Calculated properties

1. TiMoS4 (titanium molybdenum sulfide) (space group P-6m2): GFN1-xTB (tight binding) (remark: doubtful: it relaxed to a cell whose proportions differ from the given one's by over 8%) isotropic shear modulus μ (Hill approximation) 18.26 GPa, isotropic Young's modulus in the Voigt–Reuss–Hill (VRH) scheme 49.27 GPa, C11 138.6 GPa, C12 49.45 GPa, C13 15.44 GPa, C33 81.67 GPa
2. ordered CoNiSi0.5Ge1.5 (space group Pm), 1:1 superlattice: PET-OMat-S (machine-learned potential) isotropic shear modulus μ (Hill approximation) 64.26 GPa, isotropic Young's modulus in the Voigt–Reuss–Hill (VRH) scheme 169.2 GPa, max. Γ phonon freq. (computed cell) 380.7 cm^-1